A Ga atom (bonded to 4 O and 1 H; to 4 O without the defect; 1.73 Å from the defect) at an O vacancy holding one H (charge +1; as H on metal; the missing O was bonded to 1 In and 2 Ga; nearest metals Ga at 1.7 Å, Ga at 2.1 Å, In at 2.5 Å, Ga at 3.0 Å and Zn at 3.6 Å) in amorphous In-Ga-Zn oxide (In:Ga:Zn = 3:2:1) was studied in DFT (r2SCAN) (remark: such values missed their lab check; a learned potential made the glass), where its quadrupole coupling C_Q of ⁷¹Ga equals 17.0 MHz and its field-gradient asymmetry η equals 0.48.